DFT results

- CuPt-type InGaAs2, neutral vacancy on the Ga sublattice, cell size N_atoms = 28: PBE computed occupied-unoccupied gap 0.000 eV
- AgCu3O2 (Cmce): LDA hole effective mass (harmonic mean over directions) 0.300 m_e
- Mo4S5Se3 (P3m1), neutral vacancy on the S sublattice (site 1 of 5), cell size N_atoms = 36: HSEsol computed largest gap near EF 0.216 eV, computed occupied-unoccupied gap 0.216 eV
- 3R-ZrCl2: PET-OMat-S+D3(BJ) (machine-learned potential) enthalpy of formation -2.0 eV atom⁻¹; vs expt.: ZrCl2 (phase not stated): formation enthalpy -120 kcal/mol, or -1.73 eV/atom (single crystal, 298.15 K)